Compound; System; Theory; Remark; Result
gaseous Ru(PhEt)(C4H6); name: (butadiene)(ethylbenzene)ruthenium; ωB97X-D3(BJ); -; zero-point vibrational energy (ZPVE) 6.799 eV
the reaction SiI3OC(CH3)(CHC(CH3)(O))* → acac* + SiI3* on Si-terminated MnP-type RhSi(011) (axes b < a < c); acac: acetylacetonate; optB88-vdW//rev-vdW-DF2; "the same calculation in rev-vdW-DF2 missed its lab check; only an estimate, as no saddle converged; a reactant or product has no intact minimum; further bonds break past the saddle"; transition-state energy referenced to the vapor-phase reactant -2.11 eV
gas-phase ion-pair formation e⁻ + LaEtCl2 → LaCl2⁺ + C2H5⁻ + e⁻; -; CCSD(T)//ωB97X-D3(BJ); not checked against measurements; thermochemical onset at 0 K 8.90 eV
gas-phase reaction CoCl2(OMe2) → CoCl2 + Me2O; -; a collision-limit estimate on ωB97M(2)//PBE0-D3(BJ); not checked against measurements; "log10(k∞,max/s⁻¹) at 200 °C 7.8; log10(k∞,max/s⁻¹) at 300 °C 9.3; log10(k∞,max/s⁻¹) at 400 °C 10.4"
clean GaAs(001)-c(4×4)α; neutral Sb atom on As's site, 1.28 nm² cell; r²SCAN+rVV10; -; "mean distance from antimony in the sixth atomic layer to its bonded host neighbours 2.59 angstrom; mean length of the Sb atom's bonds to the host (in the eighth atomic layer) 2.59 Å"
wurtzite AlN with Mg on 16.7% of the cation sites and Zr on 16.7% of the cation sites; (0001) film at +3% biaxial strain, one quasi-random Al32Mg8Zr8N48 cell; LDA; not checked against measurements; longitudinal wave velocity along the c axis at constant electric displacement 7.98 km s⁻¹
single O2 molecule in an interstitial position in amorphous 1:2 In-Zn oxide; at a site beside a void where it rests at charge 0 as a triplet O2 molecule, with O bonded to In at 2.38 Å, and O bonded to In at 2.57 Å; HSE06 (relaxed in HSE06); "a learned potential made the glass; not checked against measurements, and a related check on crystals missed; one site in one model"; defect correlation energy U_eff 0.96 eV
gas-phase reaction SiF3Br → SiF2Br + F; -; a collision-limit estimate on PBE0-D3(BJ); not checked against measurements; "log10(k∞,max/s⁻¹) at 200 °C -52.0; log10(k∞,max/s⁻¹) at 300 °C -39.8; log10(k∞,max/s⁻¹) at 400 °C -31.2"